First-principles data

At the rev-vdW-DF2 level, the reaction O2* → 2 O* on Ir(111) precovered with 1.9 acac per nm² (1.61 nm² cell, acac: acetylacetonate) (remark: the barrier may be too high, as the path starts above the reactants' lowest state) shows an O–O separation in the transition state of the bond undergoing scission of 1.69 Å, a ν_imag of the transition state (magnitude, slab frozen) of 379 cm^-1, a net QTAIM charge on the adsorbate in the transition state of -0.90 e and a ΔZPE‡ (forward) of -0.03 eV.
According to rev-vdW-DF2, O2(ads) → 2 O(ads) on Rh(111) with 6.0 preadsorbed Cl atoms per nm² (surface cell area 1.01 nm²) has an O–O separation in the transition state of the bond undergoing scission of 1.69 Å, a ν_imag of the transition state (magnitude, slab frozen) of 405 cm^-1, a net QTAIM charge on the adsorbate in the transition state of -0.88 e and a ΔZPE‡ (forward) of -0.04 eV.